Calculated properties

Fr2TlRhF6 in Fm-3m, no. 225, (110) surface, thickness t = 6.5 Å
functional: r²SCAN+SOC
surface energy: 0.25 J/m2

SrZn2Ge2 in P4/nmm, no. 129, (100) surface, thickness t = 4.3 Å
functional: r²SCAN
surface energy: 0.81 J/m2

Ru2IrO6 in P-3m1, no. 164, (10-10) surface, thickness t = 11.9 Å
functional: GGA-PBEsol
surface energy: 1.58 J/m2

UGe3 in Pm-3m, no. 221, (111) surface, thickness t = 4.8 Å
functional: HSE
remark: doubtful: it includes the strain energy of another functional's geometry
surface energy: 1.28 J/m2

ZrTiN in C2/m, no. 12, (010) surface, thickness t = 9.5 Å
functional: PET-OMat-S (machine-learned potential)
surface energy: 2.02 J/m2

Cs2VOF5 in I4mm, no. 107, (100) surface, thickness t = 12.4 Å
functional: PET-OMAD-S (machine-learned potential)
surface energy: 0.11 J/m2

WMoIrAg in Pmm2, (010) surface, 20.2 Å film
functional: r²SCAN
surface energy: 2.16 J/m2

ZrPd2O6 in P-31m, (11-20) surface, 7.6 Å film
functional: GGA-PBEsol
surface energy: 1.70 J/m2

VNi2Zn in P4/mmm, no. 123, (110) surface, thickness t = 5.4 Å
functional: LDA
remark: doubtful: it includes the strain energy of another functional's geometry
surface energy: 2.57 J/m2

NaO in P63/mmc, (11-20) surface, 3.7 Å film
functional: HISS
remark: doubtful: it includes the strain energy of another functional's geometry
surface energy: 0.60 J/m2

Mg2Ir2Si in P4/mbm, no. 127, (100) surface, thickness t = 9.1 Å
functional: rev-vdW-DF2
remark: doubtful: it includes the strain energy of another functional's geometry
surface energy: 1.98 J/m2

HfCrP in Pnma, no. 62, (001) surface, thickness t = 7.5 Å
functional: PET-OMat-S (machine-learned potential)
surface energy: 2.11 J/m2

Ta2VW3 in P4/mmm, no. 123, (110) surface, thickness t = 8.9 Å
functional: HSE12s
remark: doubtful: it includes the strain energy of another functional's geometry
surface energy: 3.21 J/m2

MgTaGe in P4/nmm, (001) surface, 14.0 Å film
functional: vdW-DF3-opt2
remark: doubtful: it includes the strain energy of another functional's geometry
surface energy: 1.01 J/m2

PdNi4 in I4/m, no. 87, (110) surface, thickness t = 8.0 Å
functional: SevenNet-l3i5 (machine-learned potential)
surface energy: 2.37 J/m2

Ag7Cu3 in Amm2, no. 38, (010) surface, thickness t = 6.0 Å
functional: PET-OMAD-S (machine-learned potential)
surface energy: 1.26 J/m2